ωB97M-V//ωB97X-D3(BJ) gives the gas-phase dissociative ionization e⁻ + RuO3F2 → RuO3F⁺ + F + 2 e⁻ (remark: not checked against measurements; unsure, as CCSD(T) disagrees; the double hybrid and the other functionals disagree; spin-contaminated) a thermochemical threshold at 0 K of 12.26 eV.
B2GP-PLYP-D3(BJ)//ωB97X-D3(BJ) gives electron-impact ion-pair formation from gas-phase CH3CF2CH3 yielding CH3CF2⁺ and CH3⁻ (parent molecule: 2,2-difluoropropane) (remark: not checked against measurements) a thermochemical threshold at 0 K of 11.75 eV.
CCSD(T)//ωB97X-D3(BJ) gives the gas-phase dissociative electron attachment e⁻ + S(NH2)2 → H2NS⁻ + NH2 (remark: not checked against measurements) a thermochemical threshold at 0 K of 1.38 eV.
CCSD(T)//ωB97X-D3(BJ) predicts that the gas-phase dissociative ionization e⁻ + AlHMe2 → AlMe2 + H⁺ + 2 e⁻ (remark: not checked against measurements) has a thermochemical threshold at 0 K of 17.24 eV.
r2SCAN-D4//ωB97X-D3(BJ) predicts that the gas-phase dissociative electron attachment e⁻ + MgCl(OMe) → MgCl + OCH3⁻ (remark: not checked against measurements) has a thermochemical threshold at 0 K of 2.37 eV.
CCSD(T)//ωB97X-D3(BJ) gives the gas-phase dissociative ionization e⁻ + MoCl(OEt) → Mo(OEt)⁺ + Cl + 2 e⁻ (remark: not checked against measurements) a thermochemical threshold at 0 K of 11.33 eV.
B2GP-PLYP-D3(BJ)//ωB97X-D3(BJ) gives the gas-phase dissociative electron attachment e⁻ + InMeF2 → InF2 + CH3⁻ (remark: not checked against measurements) a thermochemical threshold at 0 K of 2.72 eV.
PBE0-D3(BJ)//ωB97X-D3(BJ) predicts that the gas-phase dissociative ionization e⁻ + Al(vinyl)Cl → Al(vinyl)⁺ + Cl + 2 e⁻ (remark: not checked against measurements) has a thermochemical threshold at 0 K of 11.38 eV.
r2SCAN-D4//ωB97X-D3(BJ) gives the dissociative attachment of a free electron to InF(NH2)2 (gas phase, products In(NH2)2⁻ and F) (remark: not checked against measurements) a thermochemical threshold at 0 K of 3.08 eV.
CCSD(T)//ωB97X-D3(BJ) predicts that the gas-phase ion-pair formation e⁻ + GaH2(OEt) → GaH2⁻ + OEt⁺ (rearranged) + e⁻ (remark: not checked against measurements) has a thermochemical threshold at 0 K of 9.26 eV.
B2GP-PLYP-D3(BJ)//ωB97X-D3(BJ) gives the gas-phase electron-impact dissociative ionization HfHCl + e⁻ → H⁺ + HfCl + 2e⁻ (remark: not checked against measurements; spin-contaminated) a thermochemical threshold at 0 K of 16.35 eV.
B2GP-PLYP-D3(BJ)//ωB97X-D3(BJ) gives the capture of a free electron by vapor-phase Sn(SH)4 with dissociation to Sn(SH)3⁻ + SH (remark: not checked against measurements) a thermochemical threshold at 0 K of -0.30 eV.
CCSD(T)//ωB97X-D3(BJ) gives the gas-phase dissociative ionization e⁻ + AlMe(OH2) → Al(OH2)⁺ + CH3 + 2 e⁻ (remark: not checked against measurements) a thermochemical threshold at 0 K of 8.09 eV.
ωB97M-V//ωB97X-D3(BJ) predicts that the gas-phase ion-pair formation e⁻ + GeCpMe3 → GeMe3⁺ + Cp⁻ + e⁻ (remark: not checked against measurements) has a thermochemical threshold at 0 K of 7.21 eV.
PBE0-D3(BJ)//ωB97X-D3(BJ) gives the gas-phase dissociative ionization e⁻ + SbS → Sb + S⁺ + 2 e⁻ (remark: not checked against measurements) a thermochemical threshold at 0 K of 14.05 eV.
r2SCAN-D4//ωB97X-D3(BJ) predicts that the gas-phase dissociative ionization e⁻ + RuMeCl2 → RuCl2 + CH3⁺ + 2 e⁻ (remark: not checked against measurements) has a thermochemical threshold at 0 K of 12.11 eV.